Simulation summary

We ran r2SCAN+U on CuMn6(P3O10)(P2O7)2 in P21/m, No. 11 and found that its compression modulus is 94 GPa.

When Sn2Ge3Te5 in R3m, No. 160 is calculated with r2SCAN+rVV10, the compression modulus is 35 GPa.